Computed values

| Crystal | Symmetry | System | Theory | Remark | Result |
|---|---|---|---|---|---|
| MnS | No. 36 | -0.5% uniaxial strain along [001] | SevenNet-0 (machine-learned potential) | doubtful | energy relative to the unstrained cell 0.067 meV/atom; uniaxial stress, positive in tension -0.187 GPa |
| Al3ScO6 | No. 146 | -1.5% biaxial strain in the (0001) plane | PBEsol | - | energy relative to the unstrained cell 7.111 meV/atom; mean in-plane stress, positive in tension -7.991 GPa |
| Ti2ZrHfS8 | No. 6 | -3.6% biaxial strain in the (001) plane | PBEsol | - | energy relative to the unstrained cell 21.90 meV/atom; mean in-plane stress, positive in tension -5.371 GPa |
| AlGa3InSb5 | No. 44 | +2.4% biaxial strain in the (001) plane, other dimensions held | MACE-MPA-0 (machine-learned potential) | - | energy relative to the unstrained cell 11.02 meV/atom; mean in-plane stress, positive in tension 2.262 GPa |
| pyrochlore Y2Hf2O7 | Fd-3m | -2% uniaxial strain along [001] | r²SCAN | - | energy relative to the unstrained cell 4.632 meV/atom; uniaxial stress, positive in tension -5.587 GPa |
| Fe3O4 | No. 227 | +1.6% biaxial strain in the (110) plane | PET-OMat-S (machine-learned potential) | not the ground state | energy relative to the unstrained cell 4.668 meV/atom; mean in-plane stress, positive in tension 4.043 GPa |
| Sn4S2SeTe | No. 12 | -0.5% biaxial strain in the (100) plane | r²SCAN | - | energy relative to the unstrained cell 0.348 meV/atom; mean in-plane stress, positive in tension -0.380 GPa |
| W2NbSi6 | No. 69 | +2% uniaxial strain along [001] | CHGNet 0.3.0 (machine-learned potential) | - | energy relative to the unstrained cell 2.861 meV/atom; uniaxial stress, positive in tension 3.186 GPa |